DFT results

Formula & Symmetry & System & Theory & Remark & Result \\
\hline
SiHF3* → SiF3* + H* on the Si-terminated Mo5Si3(110) surface & - & - & RPBE//rev-vdW-DF2 & not checked against measurements & ΔE_r (each adsorbed species calculated separately) -0.70 eV \\
low-density amorphous InGaZnO4 (5.24 g/cm³) & - & O atom (bonded to 1 In, 1 Ga and 1 Zn; 3.68 Å from the defect) at interstitial H (charge -1; as a hydroxyl; nearest metals Zn at 2.5 Å, In at 2.7 Å, Zn at 2.7 Å, Ga at 3.0 Å and Zn at 3.2 Å) & HSE06 on r²SCAN geometries & such values missed their lab check; a learned potential made the glass; metals trap two of the electrons, and in HSE06 such forms are almost never as stable as charge +1; includes a lasting rearrangement of the glass & electric quadrupole coupling constant C_Q of the O-17 nucleus 5.17 MHz \\
gas-phase reaction Al(CH3CH(CH2)CH3)2(acac) → Al(CH3C(O)CHC(CH2)O)(CH3CH(CH2)CH3) + CH3CH(CH3)CH3 & - & acac: acetylacetonate & PBE0-D3(BJ) & - & imaginary-mode wavenumber at the first-order saddle point, sign dropped 1460 1/cm; stretched C-H bond length in the TS geometry (bond breaking) 1.437 Å; stretched Al-C bond length in the TS geometry (bond breaking) 2.132 Å; length of the forming C-H bond in the transition state 1.49 Å \\
the reaction 3 RhCp(CO)2(g) + 8 SiH2I2(g) → Rh3Si4(s) + 3 CpH(g) + 4 SiI4(g) + 6 CO(g) + 13/2 H2(g) & - & - & optB88-vdW//rev-vdW-DF2 & this method missed its lab check, putting depositions too far uphill & reaction energy (electronic) -1.25 eV; Gibbs reaction energy at 200 °C, all gases at 1 bar each -5.93 eV; Gibbs reaction energy at 300 °C, all gases at 1 bar each -6.82 eV; Gibbs reaction energy at 400 °C, all gases at 1 bar each -7.72 eV \\
amorphous Ga-Zn oxide (Ga:Zn = 1:1) & - & interstitial H (charge 0; as H on metal; nearest metals Zn at 1.7 Å, Zn at 2.0 Å, Ga at 3.0 Å, Ga at 3.1 Å and Ga at 3.1 Å) & LAK on r²SCAN geometries & not checked against measurements; a learned potential made the glass; this form is never the stable one in HSE06 & RMS field spread σ_B of the whole In, Ga and H EPR hyperfine pattern about its center of gravity 13.6 mT; second-moment width √M_2 of the full In, Ga and H ESR hyperfine envelope omitting the nucleus with the largest share of M_2 1.7 mT; participation ratio (PR) of the spin density as a fraction of a roughly 160-atom cell 0.052 \\
non-crystalline Al2O3 with 7.2 surface OH groups per square nanometer & - & reaction O-H* + HfCp2Me2 → O-Hf(C5H5)Me2* + CpH (HfCp2Me2 = bis(cyclopentadienyl)dimethylhafnium), slab cell with a surface area of 1.11 nm² & optB88-vdW//r²SCAN+rVV10 & r2SCAN+rVV10 missed its lab check on barriers; a lower path may exist; one patch of a glass that a learned potential made; the slab has a lower form & apparent barrier (transition state vs. separated reactants) -0.41 eV \\
C(CCH2)CCHCHCH ring adsorbed on Al/Ni-terminated NiAl(110) & - & - & r²SCAN+rVV10//rev-vdW-DF2 & the same calculation in rev-vdW-DF2 missed its lab check & formation energy (reference species: CH4(g), H2(g)) 9.36 eV \\
gaseous B(NMe2) & - & name: (dimethylamido)boron & ωB97M-V//ωB97X-D3(BJ) & not checked against measurements & adiabatic ionization potential 8.43 eV \\
In-Ga-Zn oxide (amorphous, 2:1:3 metal atomic ratio) & - & In atom (bonded to 5 O; 3.75 Å from the defect) at an O vacancy holding one H (charge -1; as H on metal; the missing O was bonded to 1 In, 2 Ga and 1 Zn; nearest metals Ga at 1.3 Å, In at 1.7 Å, Zn at 2.7 Å, Ga at 3.1 Å and Zn at 3.3 Å) & r²SCAN & not checked against measurements; a learned potential made the glass; metals trap two of the electrons, and in HSE06 such forms are almost never as stable as charge +1; without the cell's charged background, about 0.2 eV higher per unit of positive charge; with the core hole its sign may differ & In 1s XPS binding energy shift (initial-state approximation) referenced to the mean of all In sites in the defect-free film -0.08 eV; In 1s BE shift (initial state only, same atom, defective minus pristine) -0.39 eV \\
bare Ru(0001) as against amorphous TiO2 with 4.1 × 10¹⁴ OH/cm² & - & initial uptake of (ethylcyclopentadienyl)(pyrrolyl)ruthenium with no inhibitor, precursor pressure of 10 Pa & transition-state theory on r²SCAN+rVV10 (no better than guessing on published processes) & this method missed its lab check on sticking probabilities; first steps on ideal surfaces, not a film's selectivity; one patch of a glass that a learned potential made; this approach missed its lab check on selectivity; uptake on Ru(0001) may be too high & log10(R_Ru(0001)/R_TiO2) for uptake at 150 °C 0.0; log10(R_Ru(0001)/R_TiO2) for uptake at 250 °C 0.2; log10(R_Ru(0001)/R_TiO2) for uptake at 350 °C 0.8 \\
4H-SiC(0001), with one OH on each top Si atom, after replacing 12.2 OH per nm² by F & - & removal of one surface atom as SiF4(g), 0.98 nm² cell & r²SCAN+rVV10 & not checked against measurements; a rebuilt layer, which a real surface needn't reach; an upper bound; on the hexagonally stacked one of this polytype's two terraces; the starting surface has a lower form & energy required for removal at the least strongly held site found, any ligands being taken from the surface 9.41 eV \\
the transition state for diffusion of H into the stepped Ru(10-15) surface & - & 1.0 H atoms/nm², between its most stable site up to 2.15 Å deep and that 2.15 to 4.3 Å deep & rev-vdW-DF2 & - & height h of H above the top atoms of the bare surface -2.52 Å; shortest H–Ru distance 1.68 Å; q_Bader(H) -0.19 e \\
Hf5Rh2In4 & Pbam & r2SCAN structure, axes c < a < b & r²SCAN+SOC & - & Sharvin conductance per unit area through the (111) plane 0.329 ×10¹⁵ S/m² \\
methylated a-SiO2 (SiOCH model) with 2.8 Si-CH3 and 1.4 OH per nm² & - & reaction O-H* + Ge2H6 → O-GeH3* + GeH4, 10 Pa gas pressure, 1.45 nm² cell & transition-state theory on ωB97M-V//r²SCAN+rVV10 & r2SCAN+rVV10 missed its lab check on sticking probabilities; one patch of a glass that a learned potential made; the slab may have a lower form; with estimated vibrations & log10[k(250 °C)/s⁻¹] for the adsorbed precursor state reacting -8.8 \\
monoclinic hafnium oxide & - & tungsten interstitial (W(i)), charge +3, spin 1/2, about C1 symmetry, nucleus: O with 1 W at 2.05 Å and 4 Hf at 2.13 to 2.51 Å, 2.05 Å from the atom with the most spin & HSE06 & - & smallest-magnitude principal value of the ¹⁷O hyperfine tensor -0.23 MHz; ¹⁷O HFC principal value A_ii (second largest in magnitude) -1.20 MHz; largest-magnitude principal value of the ¹⁷O hyperfine tensor -16.6 MHz; A_iso^core(¹⁷O) 3.39 MHz \\
diamond cubic silicon & No. 227 & indium–gold defect pair (In(Si)–Au(Si)), total magnetic moment 2 μB for q = 0 and 1 μB for q = -1 & HSE06 + one-dimensional multiphonon theory & the spin is unsure; from an extrapolated curve; other routes probably dominate; such values missed their lab check badly, and real capture can be far faster & electron capture cross section by direct multiphonon emission at room temperature for the defect in charge state 0 7.2e-20 cm²; electron capture cross section by direct multiphonon emission at 150 K for the defect in charge state 0 6e-22 cm²; electron capture cross section by direct multiphonon emission at 450 K for the defect in charge state 0 6.8e-19 cm²; electron trapping coefficient at room temperature via direct multiphonon emission, trap charge state 0 prior to capture 1.5e-12 cm³/s; thermal activation energy of σ_n near 300 K, electron capture at q = 0 0.16 eV \\